Computed values

ordered Sn0.5Ge0.5Se, 2D sheet by rev-vdW-DF2 → lowest zone-center optical phonon frequency (negative if imaginary) 49.56 cm⁻¹